DFT results

Crystal & Space group & Method & Energy of formation [eV/atom] \\
\hline
Sc3Cu3SiGe2 & P-62m & PET-OMAD-S (machine-learned potential) & -0.73 \\